Simulation summary

| formula | symmetry | theory | result |
|---|---|---|---|
| monoclinic Nb2SiO7 | C2 | r²SCAN+rVV10 | calculated least direct gap 3.24 eV |
| rhombohedral Li6MgV3O3H6F23 | R3 | HSE06 | calculated least direct gap 5.89 eV; density 1.11 g/cm³; energy above competing phases 42 meV/atom |